Computed values

Hf4P2SeS3Cl2, two-dimensional (2D) nanosheet by PBEsol -> mean distance to the nearest neighbour 2.530 Å, height between the outermost atoms 3.161 Å, lattice constant a 7.276 Å, lattice constant b 12.65 Å, mean distance from S to its 3 nearest neighbours 2.533 Å, mean distance from Se to its 3 nearest neighbours 2.624 Å
SnGeO4(100) surface (space group P-421m), 4.6 Å thick by PBEsol -> mean distance to the nearest neighbour 1.810 Å, distance between the film's outermost nuclei 4.501 Å, shortest distance between two atoms 1.740 Å
tetragonal zircon BiVO4(110) surface, 5.2 Å thick by PBE -> mean distance to the nearest neighbour 1.812 Å, distance between the film's outermost nuclei 4.539 Å, shortest distance between two atoms 1.664 Å
PtAuIn4 intermetallic (space group R-3m), (11-20) surface plane, 7.0 Å thick by PBE (remark: doubtful) -> density of states within about 0.2 eV of the Fermi level 0.442 states/eV per atom
MnFeAl2 intermetallic (space group P4/mmm), (110) surface plane, 6.1 Å thick by PBEsol -> calculated band gap 0.0 eV
AlGaPAs(010) surface (space group Pmc21), 6.8 Å thick by HSE06@PBE -> calculated band gap 1.9 eV
ZrSeTe (space group P-3m1), sheet, 2 layers by LDA -> work function 5.2 eV
TiMo intermetallic (space group C2/m), (110) surface plane, 3.9 Å thick by LDA -> surface energy 2.6 J/m2
sodium yttrium sulfide NaYS2 (space group R-3m), (11-20) surface plane, 4.0 Å thick by optB88-vdW -> ionization potential 5.9 eV
WPb2 (space group P6222), (0001) surface, 10.1 Å film by PBE (remark: doubtful: it includes the strain energy of another functional's geometry) -> surface energy 0.3 J/m2
zirconium platinum germanide ZrPtGe2 (space group Pmn21) by PBEsol -> density of states within about 0.2 eV of the Fermi level 0.380 states/eV per atom
β-LiAl, zinc-on-aluminum substitution, 6.25% Zn-doped by r2SCAN -> lattice constant a 6.302 Å, mean distance from the doped site to its 8 nearest neighbours 2.661 Å, change in volume per atom -1.241 %
α-RbAlF4 (space group P4/mbm), zinc-on-aluminum substitution, 1 out of 4 by PBE -> net spin moment of the cell 0.999 μB, largest spin moment on one atom 0.224 μB
Ge2SbGaTe5 (space group P3m1), cadmium-on-gallium substitution, 1 out of 4 by LDA (remark: doubtful: it includes the strain energy of another functional's geometry) -> substitution energy 0.0 eV
rutile WO2(100) surface, 9.9 Å thick by PBEsol -> work function 6.0 eV [measured: WO2 (P21/c): work function 4.95 eV]
In6As5Sb (space group Pm), silicon-on-arsenic substitution (site 4 of 5), 1 out of 10 by r2SCAN -> calculated gap between filled and empty levels 0.000 eV